First-principles data

crystal & case & method & remark & result \\
\hline
clean C54-TiSi$_2$(001) & reaction Hf(NEtMe)4 → Hf(NEtMe)3* + NEtMe* (with further changes of bonds; Hf(NEtMe)4 = tetrakis(ethylmethylamido)hafnium), 1.57 nm² cell & RPBE//r²SCAN+rVV10 & r2SCAN+rVV10 missed its lab check on barriers; includes a rearrangement of the surface; its electronic state is in doubt; other bonds change too; the saddle may be that of another motion; the slab has a lower form & activation barrier relative to the adsorbed state 0.49 eV \\
otherwise Cl-terminated Si(001)-(2×1) & reaction CH3* + H* → CH4(g) (recombinative desorption) at the two atoms of one dimer (Si-CH3 and Ge-H), 2.36 nm² cell & HSE06-D3(BJ)//r²SCAN+rVV10 with a ωB97M-V cluster correction & r2SCAN+rVV10 missed its lab check on barriers; a higher saddle may lie on the way; other bonds change too; the surface rearranged as it relaxed & activation energy E$_a$ 2.70 eV; reverse energy barrier from the product state before desorption 1.18 eV \\
bare W(110) & reaction AlEt3 → C6H14Al* + H* (by C-H scission; AlEt3 = triethylaluminium), 1.13 nm² cell & rev-vdW-DF2//r²SCAN+rVV10 & r2SCAN+rVV10 missed its lab check on barriers; a lower path may exist; a lower, reacted state exists & activation barrier relative to the adsorbed state 0.34 eV \\
otherwise bare Si(001)-(2×1) strained +3.0% in plane & reaction SiH2* → SiH* + H* (decomposition of an adsorbed fragment; the group's H moves to a surface Si atom that is two bonds from its site) bridging the two atoms of one dimer (Si and Si), 2.51 nm² cell & r²SCAN+rVV10 & this method missed its lab check on barriers; a bare dimer is flat rather than buckled in some state; on this stretched face a flat dimer may be lower; the path was followed in a higher electronic state & barrier height 1.13 eV; activation energy for the back reaction 1.10 eV \\
α-cristobalite SiO2(101) with 2.4 OSiMe3 and 2.4 OH per nm² & reaction O-H* + SiMe3(NMe2) → O-SiMe3* + HNMe2 (first ligand exchange), 1.63 nm² cell & ωB97M-V//r²SCAN+rVV10 with a CCSD(T) cluster correction & r2SCAN+rVV10 missed its lab check on barriers & E$_a$ from the adsorbed state 0.48 eV; E$_{TS}$ − E(separated reactants) -0.11 eV; energy barrier of the reverse surface reaction, from adsorbed products 1.10 eV; maximum uphill energy along the full pathway through desorption, from any state to any later one 0.48 eV \\
Ge(100)-(2×1):Cl with one Cl on each dimer atom & etch step (*Ge)GeCl3 + *Ge-Cl → *Ge-*Ge + GeCl4(g), where the two that stay were already bonded before the step (GeCl4 leaving, with a neighbour's Cl; once the site has reacted with 2 Cl2), 1.28 nm² cell & RPBE//r²SCAN+rVV10 & r2SCAN+rVV10 missed its lab check on barriers; includes the strain of a crowded layer & activation energy barrier -0.46 eV; transition-state energy relative to the adsorbed products 0.93 eV \\
amorphous HfO2 with 6.7 OH per nm² & reaction O-H* + HfCl4 → O-HfCl3* + HCl (first ligand exchange), 1.19 nm² cell & rev-vdW-DF2//r²SCAN+rVV10 & r2SCAN+rVV10 missed its lab check on barriers; one patch of a glass that a learned potential made & E$_a$ from the adsorbed state 1.03 eV; E$_{TS}$ − E(separated reactants) -1.33 eV; energy barrier of the reverse surface reaction, from adsorbed products 0.20 eV; maximum uphill energy along the full pathway through desorption, from any state to any later one 1.14 eV \\
amorphous Si3N4 with 4.3 NH2 and 4.3 NH per nm² & reaction N-H* + WCl5 → N-WCl4* + HCl, 1.16 nm² cell & optB88-vdW//r²SCAN+rVV10 & r2SCAN+rVV10 missed its lab check on barriers; includes a surface proton's move; its edge-sharing tetrahedra may be unusually reactive; one patch of a glass that a learned potential made; other bonds change too; the slab has a lower form & activation barrier relative to the adsorbed state 0.78 eV \\
Al$_2$O$_3$ glass & reaction Al-O + HF → Al-F + H-O of one molecule with one Al-O bond, at one 1.88 Å bond picked for a low transition state, with the attacked Al bonded to 5 O, and the leaving O to 3 Al at angles of 94° and 131° to the bond & r²SCAN+rVV10 & barely checked against measurements; a learned potential made the glass; other bonds change too; probably about 0.2 eV too low, to judge by coupled cluster on molecules; the search is unsure in glasses with a metal; includes the molecule's move from another atom, where it may react more easily; next to no barrier is left with zero-point energy & activation energy E$_a$ from the lowest-energy pre-reaction state at the bond 0.05 eV \\
bare Pt(111) & reaction MoCl5 → MoCl4* + Cl* at a full inhibitor layer of (dimethylamino)trimethylsilane (bound by SiMe3(NMe2) → SiC5H14N* + ½ H2; 1.8 per nm²), less one molecule per cell,, 1.67 nm² cell & rev-vdW-DF2//r²SCAN+rVV10 & not checked against measurements; an unconfirmed saddle; its electronic state is in doubt & activation barrier relative to the adsorbed state 0.19 eV \\
otherwise bare InP(001)(2×4) mixed-dimer surface & reaction Cl* + H* → HCl(g) (recombinative desorption) at the two atoms of one dimer (In-Cl and P-H), 2.77 nm² cell & RPBE//r²SCAN+rVV10 & r2SCAN+rVV10 missed its lab check on barriers; no saddle was found & barrier height 1.20 eV \\
bare GaP(110) & reaction SiH4(g) → SiH3* + H* (dissociative adsorption; SiH3 goes to the P atom and H to the Ga atom) at two bonded surface atoms (bare Ga and bare P), 1.25 nm² cell & HSE06-D3(BJ)//r²SCAN+rVV10 & r2SCAN+rVV10 missed its lab check on barriers & activation energy E$_a$ measured from the adsorbed state 1.07 eV; barrier height measured from the separated reactants 0.58 eV; backward energy barrier 1.66 eV; overall activation energy (maximum energy increase from any state to any later state) 1.07 eV \\
hydrogenated amorphous silicon carbonitride (SiCN:H) with 21% H (modelled as Si46N32C26H28) & reaction Si-H + H2O → Si-OH + H2 of one molecule with one Si-H bond, at one 1.49 Å bond picked as typical, with the attacked Si bonded to 1 H, 1 N and 2 C, and the leaving H to 1 Si & r²SCAN+rVV10 & barely checked against measurements; the glass is a bond-switching model; other bonds change too; this glass's gap and easiest reactions may be those of defects; probably about 0.2 eV too low, to judge by coupled cluster on molecules & activation energy E$_a$ from the lowest-energy pre-reaction state at the bond 1.73 eV \\
otherwise H-covered 4H-SiC(11-20) & reaction C3H8(g) → CH(CH3)2* + H* (dissociative adsorption; CH(CH3)2 goes to the Si atom and H to the C atom) at two bonded surface atoms (bare Si and bare C), 1.07 nm² cell & ωB97M-V//r²SCAN+rVV10 & r2SCAN+rVV10 missed its lab check on barriers; a lower path may exist & E$_a$ from the adsorbed state 1.51 eV; E$_{TS}$ − E(separated reactants) 1.01 eV; activation energy for the back reaction 3.57 eV; overall activation energy, largest rise from any state to a later one 1.51 eV \\
AlN(0001) with a mixed 3:1 NH$_2$:NH$_3$ termination, one group on every top Al atom & reaction N-H* + Hf(OtBu)4 → N-Hf(OtBu)3* + tBuOH (Hf(OtBu)4 = tetrakis(tert-butoxo)hafnium), 1.00 nm² cell & HSE06-D3(BJ)//r²SCAN+rVV10 & r2SCAN+rVV10 missed its lab check on barriers; crowded by its periodic images; the polar slab has an unscreened field & activation barrier relative to the adsorbed state 1.19 eV; energy of the transition state with respect to the separated reactants 0.03 eV \\
amorphous TiO$_2$ surface bearing 4.1 OH groups per nm² & reaction C5H13O2Si* + H2 → C5H14O2Si + H* at a full inhibitor layer of trimethoxy(propyl)silane (bound by Si(nPr)(OMe)3 + H* → SiC5H13O2* + CH4O; 2.0 per nm²), 1.46 nm² cell & rev-vdW-DF2//r²SCAN+rVV10 & r2SCAN+rVV10 missed its lab check on layers' densities and losses; one patch of a glass that a learned potential made & activation barrier relative to the adsorbed state 2.21 eV; energy of the transition state with respect to the separated reactants 2.15 eV; reaction energy from the separated reactants to the adsorbed products 1.26 eV; ΔE$_{rxn}$ (separated reactants → separated products) 2.15 eV; overall reaction energy, separated reactants to separated products (annealed surface) 1.96 eV; energy of desorption of the volatile product 0.89 eV \\